DFT results

formula  system  functional  distance from the Fe atom to its nearest neighbour, As (charge 0) [Å]  displacement of the Fe atom from the lattice site (charge 0) [Å]  distance from the Fe atom to its nearest neighbour, As (charge -1) [Å]  displacement of the Fe atom from the lattice site (charge -1) [Å]
luzonite Ga₃AlAs₄  iron-on-gallium substitution, atomically ordered alloy  r²SCAN  2.43  0.00  2.42  0.00